Calculated properties

GW (G₀W₀@r2SCAN) gives MgSbTe2Br (C2/m) (on the lattice of MgSbTe2I) a calculated band gap of 2.00 eV.

rev-vdW-DF2 predicts that monoclinic RhCuZn4 (C2/m) has a calculated band gap of 0.00 eV.